Simulation summary

compound, space group, theory, remark, ΔHf [eV atom⁻¹]
Nb4TiMo3, #123, HSE06, doubtful: it includes the strain energy of another functional's geometry, -0.07
HfZrTiSe4S2, #8, HSE06+D3(BJ), -, -1.55